Within PBEsol + Landauer transport, the Σ19 (116)[1-10] symmetric tilt grain boundary in fcc Cu (remark: the same calculation in r2SCAN missed its lab check; may include another fault beside the boundary; a lower structure may exist; may depend on the cell's size) is found to have a specific resistance of 0.135 fΩ m², a ⟨R⟩, average electron reflection probability of 13.3 % and a specific Landauer conductance (per unit area) of 0.9802 ×10¹⁵ S/m².
the fcc Rh(001) junction with an O areal density of 3.5 × 10¹⁸ m⁻² between the two Rh leads (stack given from the bottom upwards, close-packed rows aligned) was studied in LAK + Landauer transport (remark: the same calculation in r2SCAN missed its lab check on sharp joins of pure metals; an idealized interface), where its specific resistance equals 0.149 fΩ m², its ⟨R⟩, average electron reflection probability equals 26.4 % and its specific Landauer conductance (per unit area) equals 1.770 ×10¹⁵ S/m².